{"formula": "ThSi2-type YSi2", "sg": "I41/amd", "case": "-1.5% uniaxial strain along [100]", "xc": "PET-OMat-S (machine-learned potential)", "energy relative to the unstrained structure [meV/atom]": 0.509, "applied uniaxial stress (σ > 0 for tension) [GPa]": -0.659}
{"formula": "GaSnAgF₆", "sg": "P312, no. 149", "case": "ε_biax = -2% in the (112̄0) plane", "xc": "r²SCAN", "remark": "without LO-TO splitting", "highest-frequency Γ mode without LO–TO splitting [cm⁻¹]": 518}
{"formula": "Ca₃BPO₃", "sg": "P6₃/mmc, no. 194", "xc": "PET-MAD-S 1.6 (machine-learned potential)", "bulk modulus B0 [GPa]": 72}
{"formula": "AlYO₃", "sg": "Imma, no. 74", "xc": "DD-r2SCANH+SOC", "computed direct band gap [eV]": 7.205}